Computed values

Calculations on a (001)-oriented surface of BiCe₂N [P4/nmm, no. 129] with r²SCAN+rVV10 yield a work function of 3.02 eV.
Calculations on a (101̄2)-oriented surface of Cr₅Ba₅O₁₄ [P3̄m1, no. 164] with DFT-r2SCAN yield a work function of 3.13 eV.
Calculations on the (01-18) surface of Zr3NbC2N2 [R-3m] with DFT-r2SCAN yield a work function of 2.70 eV.
With r²SCAN+rVV10, we obtain for the (21-30) surface of BaNbS3 [P63/mmc] a work function of 4.00 eV.
Calculations on a (310)-oriented surface of Y₃BCl₃ [I4₁32, no. 214] with DFT-r2SCAN yield a work function of 2.51 eV.
With DFT (LDA), we obtain for a (100)-oriented surface of Au₆Cu₅ [Immm, no. 71] a work function of 5.24 eV.
Calculations on the (10-12) surface of Sc2AsSe [P63/mmc] with DFT-PBEsol yield a work function of 2.92 eV.
With r²SCAN+rVV10, we obtain for a (130)-oriented surface of InTe₂ [Cmcm, no. 63] a work function of 5.25 eV.